DFT results

## F⁻-mediated splitting of Si(OH)F2-OSiH3 (SiO2 model cluster) at its Si–O bond under aqueous conditions, 3 further explicit waters, etchant at 1 mol/L, associative path
PBE0-D3(BJ)/SMD//B3LYP-D4 results
remark: this method missed its lab check; no saddle was found, so a constrained structure stands in for it
Gibbs free energy change at 25 °C from the separated reactants to transition state 1 (Si-F bond-forming step): 29.4 kJ/mol

## surface reaction H2(ad) → 2 H(ad) on Mo(110) with coadsorbed N(CH3)2 (2.7 nm⁻²), 1.12 nm² cell
r2SCAN+rVV10//rev-vdW-DF2 results
remark: not checked against measurements; an adsorbed state may be short-lived
Δ_rE for separately adsorbed species: -1.22 eV

## dissociative ionization of gaseous H3PO3 by electron impact to give rearranged HOPHO2⁺, neutral H and 2 outgoing electrons, parent molecule: phosphonic acid
CCSD(T)//ωB97X-D3(BJ) results
remark: not checked against measurements
thermodynamic threshold (T = 0 K): 12.03 eV

## face-centered cubic rhodium metal, Ni-vacancy complex, in the lowest form on its migration path
DFT (PBEsol) results
remark: this method missed its lab check
minimum principal component of the elastic dipole tensor (positive = expansive): -14.0 eV
second-largest principal component of the elastic dipole tensor (positive if the defect expands the lattice): -13.9 eV
elastic dipole tensor, max. principal value (> 0 for expansion): -12.1 eV

## W(110) (clean surface), dichlorobis(cyclopentadienyl)hafnium adsorbed on a full inhibitor layer of (dimethylamino)trimethylsilane (bound by SiMe3(NMe2) → SiC5H14N* + ½ H2; 2.0 per nm²), less one molecule per cell,, 1.48 nm² cell
optB88-vdW//r2SCAN+rVV10 results
remark: not checked against measurements
adsorption energy for molecular (undissociated) adsorption, negative if favorable: -1.70 eV

## zinc-blende Si0.5Ge0.5, defect pair of H in an interstitial position and Sn at the Ge position, an ordered alloy, charge -1, C3v symmetry, local vibrational mode: the 2nd highest of 4, a bend or wag of H across its bond to Si, 2-fold degenerate
DFT (r2SCAN) results
remark: the cell may be too small
mode frequency (harmonic): 793 cm-1
harmonic frequency calculated in the 64-atom host supercell with one k-point: 837 cm-1
harmonic LVM frequency ω after D-for-H substitution at the defect: 568 cm-1

## lone Ni atom on free-standing graphene with a N–O alternately co-doped double vacancy (4 rim atoms substituted), where it lands, in a periodic sheet of 70 atoms
r2SCAN+rVV10 results
work function on the side with the atom: 3.79 eV

## Ir(111) with an adatom, reaction Ir* + Hacac(g) → Ir(acac)(g) + 0.5 H2(g) at the added Ir atom (originally bonded to 3 Ir), 1.59 nm² cell
RPBE//r2SCAN+rVV10 results
remark: not checked against measurements; its electronic state is in doubt
ΔE_rxn per atom removed (overall reaction): 3.15 eV

## CuAu-I ordered InGaAs2 (space group P-4m2), vacancy of As next to a vacancy of Ga, an ordered alloy, in its lowest form at each charge
hybrid DFT (HSE06) results
remark: not checked against measurements
lowest principal value of the elastic dipole tensor for q = -2, E_F = E_VBM (positive = expansive): -19.4 eV
middle eigenvalue of the elastic dipole tensor, charge state -2, E_F at the valence band maximum (positive for lattice expansion): -7.9 eV
maximum eigenvalue of the elastic dipole tensor P_ij for q = -2 and E_F = E_VBM (positive = expansive): -5.1 eV

## first transition state in the aqueous cleavage of the Si-O bond of Si(OH)-O at a corner of the prism Si6O9, on the edge between its two triangles, whose other corners bear H (a cluster model of SiO2) by HF, 3 further explicit waters, etchant at 1 mol/L, associative path; at this point: Si-F forms
B3LYP-D4/C-PCM results
d(Si–O) for the bond to the leaving group: 1.643 Å
imaginary frequency magnitude: 184 cm-1
interatomic distance r(Si-F) for the developing bond: 2.267 Å
angle between the forming bond and the leaving-group bond: 82 degrees

## 2-atom Mo cluster on a free-standing MoS2 monolayer with 1/16 of the top-layer S atoms removed, lowest heaped or upright form
r2SCAN+rVV10 results
shortest Mo-Mo bond length in the cluster: 2.00 Å
nearest-neighbor distance to a surface S atom: 2.57 Å
overall charge state of the cluster from Bader charge analysis: 0.77 e
Hirshfeld-partitioned net spin moment on the supported cluster: 1.3 μ_B
cluster–substrate binding energy excluding the relaxation of the detached cluster (positive = bound): 1.87 eV

## clean Si-Co-Si trilayer-terminated CoSi2(111), Cl atom (bonded to Si and Co of the surface) of reacted HfCl4 (split into Cl3Hf (on Co and Si) and Cl (on Co and Si)), coverage 0.91 per nm²
RPBE ΔSCF on r2SCAN+rVV10 geometries results
remark: its lab check passed, but had no case like this; other products may be lower
Cl 2p3/2 core-level binding energy (CLBE, Fermi-level reference, aligned to one measured peak): 198.86 eV